First-principles data

[transition-state theory on r2SCAN+rVV10] amorphous TiO2 with 4.1×10¹⁴ OH/cm², reaction O-H* + Ru(EtCp)2 → O-Ru(EtCp)* + EtCpH (Ru(EtCp)2 = bis(ethylcyclopentadienyl)ruthenium) at a full inhibitor layer of 3-hexyne (bound by hexyne + H* → C6H11*; 2.7 per nm²), less one molecule per cell,, 1.46 nm² supercell, gas pressure 10 Pa (remark: not checked against measurements; one patch of a glass that a learned potential made; the separated products may be too high; with estimated vibrations): Arrhenius activation energy of desorption of the gaseous product (250 °C) = 1.33 eV, log10 of the prefactor of desorption of the gaseous product in s⁻¹ (250 °C) = 18.3, log10 of the rate constant of desorption of the gaseous product in s⁻¹ (250 °C) = 5.5
[r2SCAN+rVV10] polar orthorhombic (Pca21) Hf0.5Zr0.5O2 with In on 12.5% of the cation sites and Nb on 12.5% of the cation sites, stress-free, one quasi-random Hf12Zr12In4Nb4O64 cell, uniform polarization reversal with the polar and spacer layers swapping roles (remark: this method missed its lab check; another path to the same state is lower; real films switch at far lower fields): intrinsic coercive field from the path's steepest slope (forward) = 10.6 MV/cm, intrinsic coercive field from the path's steepest slope (backward) = 11.2 MV/cm
[PBEsol ΔSCF on r2SCAN+rVV10 geometries] hydroxylated monoclinic ZrO2(-111), with 4.5 bridging OH per nm², C atom (in C4H9S; bonded to 3 H and C) of reacted BuSH (split into C4H9S (on Zr) and H (on O)), coverage 0.75 per nm² (remark: its lab check passed, but had no case like this; other products may be lower): core-level C 1s binding energy (from the vacuum level of the adsorbate-free surface, calibrated to one measured line) = 289.15 eV
[HSE06 on r2SCAN+rVV10 geometries] interstitial proton bonded to nitrogen at a (21-30)-oriented 180° domain wall of wurtzite GaN, array of kinks spaced 2.5 cells apart on an IDB*, wall moves as the kinks move, defect of charge +1, wall area 87 Å²/defect (remark: not checked against measurements; uncorrected for its images' field, which can attract the wall): binding energy to the wall (positive if they attract) = 0.555 eV, size of its energy difference between the two domains = 0.000 eV
[transition-state theory on HSE06-D3(BJ)//r2SCAN+rVV10] Si(111), with one H on each top Si atom, reaction Si-H* + AlMe3 → Si-AlMe2* + CH4 (ligand exchange on a hydrogen-ended surface), 1.15 nm² cell (remark: not checked against measurements): log10 of the rate constant of crossing the barrier in s⁻¹ (from the adsorbed state, 300 °C) = 2.6, log10 of the rate constant of crossing the barrier in s⁻¹ (from the adsorbed state, 400 °C) = 4.0
[r²SCAN] amorphous indium gallium zinc oxide with an atomic ratio of In:Ga:Zn = 2:1:2, O atom (bonded to 1 In, 1 Ga and 1 Zn; 3.50 Å from the defect) at an O vacancy (charge 0; the missing O was bonded to 2 In and 2 Zn; nearest metals In at 2.0 Å, In at 2.2 Å, Zn at 2.6 Å, Zn at 3.1 Å and In at 3.7 Å) (remark: such values missed their lab check; a learned potential made the glass; it may ionize in a larger cell): quadrupole coupling C_Q of ¹⁷O = 4.14 MHz, field-gradient asymmetry η = 0.35
[LDA on r2SCAN+rVV10 geometries] isolated slab with 6 metal-atom layers built from bulk P21/c HfO2 in the (-111) orientation, bare, doped with 2 N for O and 1 O vacancy per 44 Å² cell, dopants in the outermost cation layer (remark: not checked against measurements): solution energy (taking up NH3 and giving off H2O) = 2.724 eV per N, change on doping in the vacuum-level step (face near the dopants minus far face) = -0.36 eV
[r2SCAN + a Boltzmann size-effect model] Pt2Mo-type VNi2 (Immm), (100) top surface, current along [010], single crystal with fully diffuse surfaces (remark: not checked against measurements; its bulk resistivity comes from a calculation that missed its lab check): square-wire resistivity at 295 K (5 nm wide) = 27.8 μΩ cm, square-wire resistivity at 295 K (10 nm wide) = 20.5 μΩ cm, square-wire resistivity at 295 K (20 nm wide) = 16.9 μΩ cm
[RPBE//rev-vdW-DF2] reaction Ni(iPr-amd)2* → Ni(CH3CH(CH3)NC(CH3)NC(CH3)CH3)(iPr-amd)* + H* on Al/Ni-terminated NiAl(110) precovered with 21.9 Ni per nm², 1.64 nm² cell, iPr-amd: N,N'-diisopropylacetamidinate (remark: the barrier may be far too high, as the path may not begin at the reactant's lowest pose; the surface itself rearranges): energy of the transition state relative to the gas-phase reactant = 1.17 eV
[transition-state theory on optB88-vdW//r2SCAN+rVV10] amorphous SiO2 with 4.1×10¹⁴ OH/cm², reaction Ru(acac)2(CO)2 → Ru(acac)2(CO)* + CO (Ru(acac)2(CO)2 = bis(acetylacetonato)dicarbonylruthenium) at a full inhibitor layer of acetic acid (bound by AcOH + OH* → C2H3O2* + H2O; 3.4 per nm²), less one molecule per cell,, 1.45 nm² supercell, gas pressure 10 Pa (remark: not checked against measurements; one patch of a glass that a learned potential made; the slab has a lower form; with estimated vibrations): log10 of the net rate per site in s⁻¹, ignoring competing reactions (150 °C) = -14.0, log10 of the net rate per site in s⁻¹, ignoring competing reactions (250 °C) = -12.0, log10 of the net rate per site in s⁻¹, ignoring competing reactions (350 °C) = -10.7
[LAK + Boltzmann transport with a constant mean free path] rock-salt YSb (Fm-3m), r2SCAN structure (remark: not checked against measurements; without dispersion, so weakly bound layers or chains may lie too far apart): transverse orbital magnetoresistance Δρ/ρ (averaged over three axes, with field times mean free path at 100 T nm) = 1.8 %, transverse orbital magnetoresistance Δρ/ρ (averaged over three axes, with field times mean free path at 1000 T nm) = 99 %, longitudinal orbital magnetoresistance Δρ/ρ (averaged over three axes, with field times mean free path at 100 T nm) = 0.12 %, longitudinal orbital magnetoresistance Δρ/ρ (averaged over three axes, with field times mean free path at 1000 T nm) = 1.7 %
[r2SCAN with half a core hole] amorphous indium gallium zinc oxide with an atomic ratio of In:Ga:Zn = 3:1:1, O atom (neighbours In at 2.09 Å (which has 5 O), In at 2.12 Å (5 O), In at 2.12 Å (5 O); 2.35 Å from the defect) at an O vacancy (charge 0; the missing O was bonded to 3 In and 1 Ga; nearest metals In at 1.7 Å, Ga at 1.7 Å, In at 2.6 Å, In at 2.8 Å and In at 3.5 Å) (remark: such values missed their lab check; a learned potential made the glass): shift of the onset of the O K-edge absorption (relative to the same atom without the defect) = -0.29 eV, shift of the centroid of the O K-edge absorption (relative to the same atom without the defect) = -0.54 eV
[transition-state theory on rev-vdW-DF2//r2SCAN+rVV10] bare ruthenium(0001), reaction Ru(tmm)(CO)3 → C7H5O3Ru* + H* (by C-H scission; Ru(tmm)(CO)3 = tricarbonyl(trimethylenemethane)ruthenium) at a full inhibitor layer of methanethiol (bound by MeSH → CH3S* + ½ H2; 6.3 per nm²), 1.57 nm² supercell, gas pressure 10 Pa (remark: not checked against measurements; an unconfirmed saddle; the inhibitors move aside, over an unknown barrier; with estimated vibrations): log10 of the rate constant of the reaction from the adsorbed state in s⁻¹ (250 °C) = -7.9
[transition-state theory on PBE0-D3(BJ)] gas-phase reaction IrF6 + NH3 → IrF5(NH2) + HF (remark: not checked against measurements; the barrier from the reactants' complex may be much higher): log10 of the rate per molecule in s⁻¹ under 100 Pa of the co-reactant (200 °C) = -5.9, log10 of the rate per molecule in s⁻¹ under 100 Pa of the co-reactant (300 °C) = -3.9, log10 of the rate per molecule in s⁻¹ under 100 Pa of the co-reactant (400 °C) = -2.5
[harmonic transition-state theory on RPBE//rev-vdW-DF2] CH3CH(CH2)CH3* dissociation to CH3CH(CH)CH3* + H* on the (110) face of the γ phase of TiAl, Al-terminated: log10 of the forward rate constant in s⁻¹ (200 °C) = 0.0, log10 of the forward rate constant in s⁻¹ (300 °C) = 2.1, log10 of the forward rate constant in s⁻¹ (400 °C) = 3.6, log10 of the backward rate constant in s⁻¹ (300 °C, per site at unit coverages) = 2.7
[r²SCAN] a-InGaZnO4 model prepared by cooling at 3 K/ps, In atom (bonded to 5 O at 2.04 to 2.21 Å), pristine, quenched model 1 (remark: such values missed their lab check, which had only other elements; a learned potential made the glass): quadrupole coupling C_Q of ¹¹⁵In = -195 MHz, field-gradient asymmetry η = 0.76
[binary-encounter-Bethe (BEB) theory on Hartree-Fock orbitals with an ωB97M-V threshold] gaseous Cu(dmap)2, name: bis(1-dimethylamino-2-propoxo)copper (remark: not checked against measurements; its ionization threshold is unsure; Hartree-Fock's electronic state may differ from DFT's): total electron-impact ionization cross section at 50 eV = 31.1 Å², total electron-impact ionization cross section at 70 eV = 34.1 Å², total electron-impact ionization cross section at 100 eV = 34.2 Å², total electron-impact ionization cross section at 200 eV = 28.6 Å², total electron-impact ionization cross section at 500 eV = 17.6 Å², total electron-impact ionization cross section at 1000 eV = 10.9 Å²
[r2SCAN + T-matrix and Boltzmann transport] boron nitride (BN) (F-43m, cubic), carbon substitutional on boron, N_defect = 1e20 cm^-3, charge state +1, free-carrier scattering omitted (remark: this method missed its lab check on dopants that give free carriers; the defect's scattering is probably a little low): reduction of the lattice thermal conductivity at 300 K = 5.9 %, added thermal resistivity at 300 K = 0.076 m K/kW
[r2SCAN on r2SCAN+rVV10 geometries] phosphosilicate glass with one P to eight Si (modelled as Si32P4O74), one HF molecule, at one cell's bottleneck, in a ring of 7 Si and 7 O atoms, centred 2.52 Å from the nearest atom of the undisturbed glass, closest contact H to O 1.80 Å (remark: not checked against measurements; the glass is a bond-switching model): barrier to permeation (highest point of the easiest path through the glass, relative to the free gas) = -0.14 eV, barrier to diffusion (highest point of the easiest path through the glass, relative to the lowest site) = 0.51 eV
[r2SCAN with spin–orbit coupling] RhLuGe (Pnma, orthorhombic), r2SCAN cell and atomic positions, with c > a > b: ballistic conductance per area (across the (001) plane) = 0.256 ×10¹⁵ S/m², ballistic conductance per area (across the (100) plane) = 0.250 ×10¹⁵ S/m², ballistic conductance per area (across the (010) plane) = 0.365 ×10¹⁵ S/m², ballistic conductance per area (across the (110) plane) = 0.338 ×10¹⁵ S/m², ballistic conductance per area (across the (101) plane) = 0.277 ×10¹⁵ S/m², ballistic conductance per area (across the (011) plane) = 0.360 ×10¹⁵ S/m²
[ωB97M(2)//PBE0-D3(BJ)] gas-phase reaction AlH3(NEtMe2) + HF → AlH2F(NEtMe2) + H2: reaction enthalpy at 298 K = -182.1 kJ/mol
[r²SCAN] monoclinic P21/c Hf0.5Zr0.5O2 with 3.12% cation-site Zn doping and 1.56% of O sites vacant for charge compensation, in-plane cell vectors of the polar phase's (111) plane scaled by 0% biaxial strain, own orientation of lowest energy, one special quasi-random Zr16Hf15ZnO63 cell (remark: not checked against measurements; the monoclinic phase is strongly distorted): mean static permittivity (at fixed strain) = 27.6, static permittivity normal to the film (at fixed strain, with its long axis at about 55° to the film's normal, its twofold axis at about 55° to the film's normal and the normal within its acute angle) = 22.0, mean optical permittivity = 4.66, lowest principal static permittivity (at fixed strain) = 16.9, middle principal static permittivity (at fixed strain) = 24.3, highest principal static permittivity (at fixed strain) = 41.7
[r²SCAN] Y-substituted polar orthorhombic ZrO2 with Y on 6.25% of cation sites and 1.56% of the O sites vacant to compensate it, (001) thin film, in-plane biaxial strain -1%, one Zr30Y2O63 quasirandom supercell, homogeneous ferroelectric switching with the path passing through the tetragonal polymorph (remark: the same calculation in r2SCAN+rVV10 missed its lab check; real films switch at far lower fields): intrinsic coercive field from the path's steepest slope (forward) = 7.5 MV/cm, intrinsic coercive field from the path's steepest slope (backward) = 5.3 MV/cm
[r²SCAN] tantalum(III) nitride (TaN) (P-6m2, hexagonal), copper diffusing by the vacancy mechanism, Ta-substitutional, in a pair with V_Ta, rich limits at Δμ_i = 0 or zero vacancy formation energy, whichever is reached first, without other compounds (remark: this method missed its lab check; diffusion in real samples may be far faster): activation energy of diffusion with equilibrium vacancies (Ta-rich) = 5.91 eV, activation energy of diffusion with equilibrium vacancies (N-rich) = 3.26 eV